DFT results

Q: What does hybrid DFT (HSE06) give for Hf_{Si}-O_{N} in β-trisilicon tetranitride (#176) (charge 0, spin 1/2, on the N site with 3 Si at a mean 1.73 Å, about Cs symmetry, nucleus: Si with 1 O at 1.70 Å and 3 N at 1.70 to 1.71 Å, 3.29 Å from the atom with the most spin) (remark: this charge is never the stable one; the isotropic part lacks core polarization)?
A: The principal ²⁹Si hyperfine value (smallest in size) is -9.49 MHz, the principal ²⁹Si hyperfine value (middle in size) is -9.73 MHz and the principal ²⁹Si hyperfine value (largest in size) is -12.4 MHz.

Task: estimate the hybrid DFT (HSE06) result for P_{Si}-Ti_{Si} in 4H-carborundum (4H polytype, charge 0, spin 1/2, on the quasi-cubic site of Si and the quasi-cubic site of Si, about C1 symmetry, nucleus: Si with 4 C at 1.84 to 1.90 Å, 3.19 Å from the atom with the most spin) (remark: the isotropic part lacks core polarization).
Answer: principal ²⁹Si hyperfine value (smallest in size) -30.6 MHz, principal ²⁹Si hyperfine value (middle in size) -31.0 MHz and principal ²⁹Si hyperfine value (largest in size) -34.6 MHz